Simulation summary

We ran BLYP on a neutral Si-on-Ti antisite defect in TiSi (titanium monosilicide) (Cmmm, no. 65) (32-atom host supercell) and found that its density of states within about 0.4 eV of the Fermi energy is 0.612 states/eV per atom.
We ran r²SCAN on HfZrPbCaO₆ (R3m, no. 160) and found that its calculated electronic band gap is 4.15 eV.
When Mo₄Se₇Te (Pm, no. 6) is calculated with PBE+D3(BJ), the a-axis length is 5.719 Å, the b-axis lattice constant is 3.305 Å and the c-axis lattice parameter is 12.89 Å.
We ran PBE on a neutral As-on-In antisite defect (next to 4 N) in In₃N₂As (P6₃mc, no. 186) (36-atom host supercell) and found that its average outward movement of the atoms coordinating the defect site is -0.030 Å and its maximum host-atom displacement Δr_max is 0.239 Å.
We ran RPBE+U on MnKS₂ (C2/c, no. 15) and found that its net spin moment is 1.00 μ_B/atom.
We ran PBEsol on a neutral Ti interstitial in TiZrHf₂O₈ (I4̄, no. 82) (24-atom cell, chemical potentials of the pure elements) and found that its defect formation energy is 1.25 eV.
We ran PBE+D3(BJ) on a neutral S vacancy (site 1 of 4) in Sn₄S₅Se₃ (Cm, no. 8) (24-atom host supercell) and found that its calculated E_LUMO − E_HOMO is 0.000 eV.
When Al₂HgCd₃Pd₂ (Pm, no. 6) is calculated with PBEsol, the density of states within about 0.4 eV of the Fermi energy is 0.326 states/eV per atom and the alloy formation enthalpy from the Pm parent compounds PdCd₂Al and PdHg₂Al is 8.354 meV/atom.
We ran PBEsol+D3(BJ) on Se substituting for Cl in a sheet of AlCl3 (under +1% of biaxial strain in its plane, 16.7% Se) and found that its cell spin magnetic moment is 1 μ_B and its maximum local spin moment is 0.375 μ_B.
As measured, Cu (Fm-3m) has a = 3.615 Å (ccp) and a density of 8.92 g/cm³ (fcc, 298 K). We ran LDA on Cu (copper) (Fm3̄m, no. 225) and found that its a-axis length is 3.526 Å, its theoretical density is 9.630 g/cm³, its average nearest-neighbor distance ⟨dNN⟩ is 2.493 Å and its closest atom–atom distance is 2.493 Å.
When Ga₅PAs₄(112̄0) surface (R3m, no. 160) (8.1-Å-thick slab) is calculated with HSE06, the valence band maximum below the vacuum level is 5.46 eV.
We ran r²SCAN on Cd₆ZnMgS₃Se₅ (Cm, no. 8) (remark: doubtful: it includes the strain energy of another functional's geometry) and found that its alloy formation enthalpy from the Cm parent compounds Mg₂Cd₆S₃Se₅ and Zn₂Cd₆S₃Se₅ is -0.398 meV/atom.
When a neutral Ge vacancy in GeSi2N4 (Cc) (28-atom cell, from the pure elements) is calculated with PBEsol (remark: doubtful: it includes the strain energy of another functional's geometry), the defect formation energy is 8.62 eV.
When Y₃LaP₄(100) surface (I4/mmm, no. 139) (14.4-Å-thick slab) is calculated with PBE (remark: doubtful), the density of states within about 0.2 eV of the Fermi energy is 0.070 states/eV per atom.
When Al₂CoRh (P4/mmm, no. 123) is calculated with r²SCAN, the net spin moment is 0.09 μ_B/atom.
We ran PBEsol on La2YLuO6 (P3m1) and found that its calculated electronic band gap is 3.99 eV.